{"compound": "nitrided SiO2 on (110) silicon", "system": "Si atom (bonded to 2 O at 1.62 Å and 2 N at 1.74 to 1.77 Å; 2.1 Å into the amorphous SiO2 from the interface) in a stack", "method": "HSE06", "remark": "one small model of the interface", "IAO atomic charge of silicon in the electronic ground state [e]": 1.64}